Calculations on In2Ga3AsBi4 in R3m with GGA-PBEsol yield a ΔHf of 0.06 eV atom⁻¹. Calculations on RuAl5 in P-3m1 with GGA-PBEsol yield a density of states within about 0.2 eV of the Fermi energy of 0.454 states/eV per atom, a modulus of rigidity (Hill average) of 54.62 GPa, a modulus of elasticity (Hill average) of 139.9 GPa, a c11 of 192.1 GPa, a c12 of 61.31 GPa and a c13 of 65.22 GPa. Calculations on SnSrTe2 in R-3m, rhombohedral with PET-OMat-S (machine-learned potential) yield a mean atomic volume of 35.9 Å^3/atom. Calculations on Au3Ti2Ca in P4/mmm, tetragonal with DFT-LDA yield a density of states within about 0.2 eV of the Fermi energy of 1.300 states/eV per atom, a degree of spin polarisation around EF of 1.10 % and a largest local magnetic moment (spin contribution) of 0.168 Bohr magnetons. With vdW-DF3-opt1, we obtain for Ti2IrNiCu2Al2 in P-4m2 a theoretical bandgap of 0.00 eV. Calculations on ZnBe2MgS4 in P-42m, tetragonal (+1% (001) biaxial strain) with GW (G₀W₀@HSE06) yield a theoretical bandgap of 4.97 eV. Calculations on ZnMgNa2Cs2O4 in C2, monoclinic with GGA-PBEsol yield a B0 of 54 GPa. Calculations on Nb2YLaO8 in I-4, tetragonal with HSE yield a mean atomic volume of 13.2 Å^3/atom. Calculations on Hf4RhZn in P4/mmm (+2% biaxial strain in the (001) plane) with HSE yield a density of states within about 0.2 eV of the Fermi energy of 0.418 states/eV per atom, a strain energy of 8.077 meV per atom and an avg. in-plane stress (+ = tension) of 3.684 GPa. Calculations on Bi4Ga4CdSe in R3m, rhombohedral (lattice fixed to that of CdGa4Sb4Se) with GGA-PBEsol yield a lowest q = 0 optical phonon frequency ν_opt (minus sign if imaginary) of 17.56 cm⁻¹. Calculations on Li2SOH2 in Pmn2_1, orthorhombic with MACE-MPA-0 (machine-learned potential) yield a B0 of 30 GPa. With GLLB-SC, we obtain for Zn2SrP2 in P-3m1, trigonal (remark: doubtful) an average electron effective mass of 0.22 m_e. With r²SCAN, we obtain for Ta4CO3 in Pm-3m, cubic (remark: doubtful: the cell and its end members may not have kept one structure) a TaC–TaO mixing energy (Fm-3m endmembers as reference) of -38.16 meV per atom. Calculations on TiCo2Si2 in I4/mmm, tetragonal with GGA-PBEsol (remark: without LO-TO splitting) yield a highest-frequency Γ mode without LO–TO splitting of 563 cm⁻¹. Calculations on MgSnBi2 in I-42d with GGA-PBEsol yield a mean atomic volume of 37.3 Å^3/atom. With HSE, we obtain for Cs2O8IBr in I-4m2, tetragonal (+1.5% (001) biaxial strain) a theoretical smallest direct gap of 4.645 eV. Calculations on ordered Sn0.2Ge0.8 in Imma, orthorhombic (+1.2% (100) biaxial strain) with r2SCAN+rVV10 yield a density of states within about 0.2 eV of the Fermi energy of 0.041 states/eV per atom, a strain energy of 2.992 meV per atom and an avg. in-plane stress (+ = tension) of 1.583 GPa. Calculations on Heusler GaCo2Fe (+1.5% axial strain in the [111] direction) with CHGNet 0.3.0 (machine-learned potential) (remark: without LO-TO splitting) yield a highest-frequency Γ mode without LO–TO splitting of 154 cm⁻¹. Calculations on KAu2SbSe4 in I-42m with GGA-PBEsol yield a mean atomic volume of 26.5 Å^3/atom. With r²SCAN, we obtain for silver indium selenide in P3m1, trigonal a lowest q = 0 optical phonon frequency ν_opt (minus sign if imaginary) of 26.01 cm⁻¹. With vdW-DF-C09, we obtain for La2AgAl7 in P4mm a mean atomic volume of 20.9 Å^3/atom. Calculations on VTiHfN3 in P3m1, trigonal ((0001) biaxial strain, ε∥ = +1.6%, ε⊥ = 0) with GGA-PBEsol yield a density of states within about 0.2 eV of the Fermi energy of 0.522 states/eV per atom, a strain energy of 9.878 meV per atom and an avg. in-plane stress (+ = tension) of 9.661 GPa. Calculations on MoO3-II in P21/m (+0.75% uniaxial strain along [001]) with r2SCAN+rVV10 (remark: without LO-TO splitting) yield a highest-frequency Γ mode without LO–TO splitting of 1049 cm⁻¹. In experiments on unstrained MoO3 (Pnma), the highest zone-centre phonon is 1000 cm⁻¹ (298 K, b_u Mo-O1 stretch, infrared spectroscopy). With HSE, we obtain for MgTi5 in P-6m2 (at 10 GPa) a mean atomic volume of 16.5 Å^3/atom. Calculations on Sn2CdSe2Te in P3m1, trigonal with HSE yield a theoretical bandgap of 0.00 eV. With r²SCAN, we obtain for AlIn2P2Sb in P3m1, trigonal a mean atomic volume of 26.8 Å^3/atom. Calculations on ordered Sn0.125Si0.875 in Cm, monoclinic (-0.8% (001) biaxial strain) with GW (G₀W₀@HSE06) yield a theoretical bandgap of 0.83 eV. With MS-PBEl, we obtain for CaVO3 in R3c (on the lattice of CaNbO3) a theoretical bandgap of 0.50 eV. With MS1, we obtain for Rh6Gd2BC in Fm-3m, cubic a ΔHf of -0.57 eV atom⁻¹. Calculations on Sn2CuAuPt4 in Amm2, orthorhombic with GGA-PBEsol yield an electrical resistivity at 300 K of 18.9 μΩ cm. Calculations on Sr4AsSe2I in P2/m, monoclinic with GGA-PBEsol yield a ΔHf of -1.75 eV atom⁻¹. With PET-MAD-S 1.6 (machine-learned potential), we obtain for Fr2PI4Br in I4mm, tetragonal a B0 of 11 GPa.